reaction Ni(tmeda)Cl* → NiCl* + tmeda* on Ni/Si-terminated NiSi(111), tmeda: tetramethylethylenediamine
functional: optB88-vdW//rev-vdW-DF2
remark: the same calculation in rev-vdW-DF2 missed its lab check
activation energy from the adsorbed reactant: 0.47 eV

CF$_2$ on NH$_2$/H-terminated Si(100)-(2×1), one of each per dimer, with the NH$_2$ groups all on one side of the dimer row, coverage 0.85 per nm², reacted: CHF2 (with H from the surface, on N)
functional: ωB97M-V//r²SCAN+rVV10
remark: not checked against measurements; other products may be lower
reactive adsorption energy from the gas (negative if exothermic): -2.73 eV

4H-SiC, N–O defect pair (N$_\text{i}$–O$_\text{i}$), 4H polytype, charge +1, Cs symmetry, local vibrational mode: the 4th highest of 5 found about its light atoms
functional: r2SCAN meta-GGA
remark: may lie within the host's longitudinal optical band
kinetic energy distribution (KED) fraction for one carbon atom 1.45 Å from the defect's oxygen: 0.17
modal KE fraction (nearby C, higher value of 2): 0.16
kinetic energy distribution (KED) fraction for the O atom in the defect: 0.16
kinetic energy distribution (KED) fraction for one silicon atom 1.63 Å from the defect's nitrogen: 0.14
normalised kinetic energy distribution (KED) weight of the C atom contributing less to the mode out of 2 nearby: 0.14
kinetic energy distribution (KED) fraction for one silicon atom 1.68 Å from the defect's oxygen: 0.03

gaseous Bi(OH)2, name: dihydroxobismuth
functional: ωB97M-V//ωB97X-D3(BJ)
positive-ion energy change on relaxing from the neutral's geometry: -0.47 eV
energy of the relaxed anion relative to the anion at the neutral geometry: -0.25 eV